Calculated properties

binary-encounter-Bethe (BEB) theory on G0W0 levels//ωB97X-D3(BJ) predicts that gaseous Ir(EtCp)(CO)2 (name: dicarbonyl(ethylcyclopentadienyl)iridium) (remark: not checked against measurements) has a total cross section for ionization by electron impact at 8 eV of 0.131 Å², a total cross section for ionization by electron impact at 10 eV of 0.938 Å², a total cross section for ionization by electron impact at 12 eV of 2.42 Å², a total cross section for ionization by electron impact at 15 eV of 5.19 Å², a total cross section for ionization by electron impact at 20 eV of 11.4 Å² and a total cross section for ionization by electron impact at 30 eV of 20.7 Å².
r2SCAN+rVV10 predicts that the reaction Si-O + HF → Si-F + H-O of one molecule with one Si-O bond in non-crystalline La2Si2O7 (at one 1.6 Å bond picked as typical, with the attacked Si bonded to 4 O, and the leaving O to 1 Si and 2 La at angles of 124° and 134° to the bond) (remark: a learned potential made the glass) has a computed Eg (Γ point, unreacted cell without the molecule) of 4.90 eV.
r2SCAN gives polar orthorhombic (Pca21) ZrO2 with La on 6.25% of the cation sites and compensating vacancies on 1.56% of the O sites (clamped to the polar phase's (001) plane at -2% biaxial strain, in its own lowest orientation, one quasi-random Zr30La2O63 cell) (remark: not checked against measurements) a relative energy with respect to the ferroelectric Pca2_1 film of -21.4 meV per formula unit.
r2SCAN + Landauer transport gives cobalt replacing aluminum at a Σ9 (221)/[1-10] symmetrical tilt grain boundary in RuAl with the CsCl structure (1.25 solute atoms per nm²) (remark: this method missed its lab check on pure metals' clean boundaries; what a magnetic solute adds depends strongly on the functional; the functionals differ on the solute's moment; may not be converged) an added area-specific resistance vs. the undoped boundary of 0.147 fΩ m², a specific resistance of 0.997 fΩ m², a R̄ of 57.9 % and a Landauer conductance per unit area of 0.5806 ×10¹⁵ S/m².
r2SCAN gives F_i at the 30° Ga-core Shockley partial in GaAs (gallium monoarsenide) [F-43m, no. 216] (Burgers vector 1/6⟨112⟩, line along ⟨110⟩, glide plane (111), core structure: glide set, with its core atoms paired along the line, one defect per 16.0 Å of line) (remark: this method missed its lab check in Si; includes the potential of a charged line, which depends on the cell) an Eb to the dislocation (Eb > 0 attractive), EF − E_VBM = 0.18 eV of 2.25 eV and an Eb to the dislocation (Eb > 0 attractive), EF − E_VBM = 0.88 eV of 0.85 eV.
harmonic transition-state theory on r2SCAN+rVV10//rev-vdW-DF2 gives the reaction Ti(CH3)2Cp2* → Ti(cyclo[CCHCHCHCH])(CH3)2(Cp)* + H* on Si/Ti-terminated C54-TiSi2(131) (axes a < b < c) (remark: the same calculation in rev-vdW-DF2 missed its lab check on barriers; an adsorbate's ring lies on the surface, and has nearly left its metal) a common logarithm of the rate constant of the back reaction in s⁻¹ per site, at 300 °C and unit coverages of 6.1.
HSE06 predicts that Ge incorporated on the Al sublattice next to Zn incorporated on the Al sublattice in alpha-aluminium oxide (charge +1, spin 1/2, about C1 symmetry, nucleus: O with 3 Al at 1.86 to 1.96 Å and 1 Zn at 2.08 Å, with the most spin) has an isotropic ¹⁷O hyperfine constant A_iso of -27.3 MHz, a ¹⁷O anisotropic HFCC A_aniso (A∥ = A_iso + 2A_aniso) of -35.4 MHz, a CQ(¹⁷O) of -3.39 MHz, a η_EFG of 0.74, an atomic spin population (Voronoi partitioning) of 0.212 electrons and a PAW-sphere s spin population of the atom of 0.005 electrons.
HSE06 on r2SCAN+rVV10 geometries predicts that Sc,Mo-codoped polar orthorhombic ZrO2 (Pca2₁) with 6.25% Sc and 3.12% Mo on the cation sites (stress-free, one quasi-random Zr29Sc2MoO64 cell) (remark: not checked against measurements) has a computed band-gap energy (counting any defect levels) of 3.23 eV.
LAK ΔSCF on r2SCAN geometries predicts that an O atom (of a hydroxyl; neighbours Zn at 1.93 Å (which has 4 O), Zn at 2.00 Å (5 O); H at 0.962 Å; 0.96 Å from the defect) at interstitial H (charge -1; as a hydroxyl; nearest metals Zn at 2.4 Å, Zn at 2.5 Å, In at 2.9 Å, Zn at 3.0 Å and In at 3.1 Å) in amorphous In-Zn-O with In:Zn = 1:2 (remark: a learned potential made the glass; it may ionize in a larger cell; metals trap two of the electrons, and in HSE06 such forms are almost never as stable as charge +1; includes a lasting rearrangement of the glass; without the cell's charged background, about 0.2 eV higher per unit of positive charge) has a ΔBE(O 1s) relative to the O mean in the defect-free film of 1.55 eV.
PBE0-D3(BJ)//ωB97X-D3(BJ) gives the ligand-exchange pathway from NbBr5 + SiH(CH3)3 to NbHBr4 + SiBr(CH3)3 in the gas phase (remark: not checked against measurements) an enthalpy of reaction at 298 K of -14.1 kJ mol⁻¹.
HSE06 ΔSCF on r2SCAN+rVV10 geometries predicts that a surface O atom (bonded to 3 La; 1.0 Å below the adsorbate-free surface's top heavy atom) beside the adsorbed product of the step O-H* + ZnEt2 → O-ZnEt* + C2H6 on hydroxylated hexagonal La2O3(0001), with 10.0 OH per nm² (coverage 0.83 per nm²) (remark: its lab check passed, but had no case like this; one of several forms of this termination; the surface is metastable, as it has a lower form; the product may have lower forms; a little less sure, as it converged slowly) has a BE(O 1s) relative to E_vac of the surface prior to adsorption (single-line experimental calibration) of 531.83 eV.
PBEsol ΔSCF on r2SCAN+rVV10 geometries gives a C atom (in C2H5; bonded to 3 H and C) of reacted AlEt3 (split into C4H10Al (on Ge) and C2H5 (on Ge)) on bare Ge(100) in the p(2×2) buckled-dimer reconstruction (coverage 0.78 per nm²) (remark: not checked against measurements; other products may be lower) a ΔEB(C 1s) relative to C bound to 3 H and C in the free Al(C2H5)3 molecule of -1.15 eV.